Calculated properties

Formula	Symmetry	Case	Method	Remark	Net magnetic moment [μB per atom]
HfMnAu4	P4/mmm	at 16 GPa	r2SCAN	-	0.7
Mg3MnFe2Pt6	Cmmm, #65	-	PBEsol	not the ground state; doubtful: it relaxed to a cell whose proportions differ from the given one's by over 8%	0.9
VTl2F4	I4/mmm, #139	+1.6% equibiaxial strain in (001)	rMS-RPBEl	-	0.4
D019 MoCo3	-	-	LDA	-	0.0
iron(III) niobate (FeNbO4)	Pnc2, #30	with the lattice vectors of ScNbO4	BLYP+U	-	0.8
B19 TiAu	Pmma	-	PBEsol	-	0.3
Sr2IrRuFe2Pb4	C222, #21	-	r2SCAN	-	0.6
Ni5Cu	P4/mmm, #123	with the lattice vectors of Ni5Ag	LDA	-	0.5
Rb2VCl3F	Immm, #71	+0.8% uniaxial deformation along [001]	r2SCAN	not the ground state	0.4
AlCo3Ge2	P6/mmm, #191	-	PBEsol	-	0.0
TiAg3	P63/mmc, #194	+1% equibiaxial strain in (0001)	HSE06	-	0.5
HfCo5	Cmmm, #65	-	revTPSS	-	1.0
Ni4LiCu	P2/m, #10	-	HISS	-	0.5
Co2Pt	P-3m1, #164	-	optB86b-vdW	-	1.2
AgMnCdAlO4	I-4	-	HSE06	-	0.6
Fe5Pb	P-3m1, #164	-	r²SCAN+SOC	-	2.2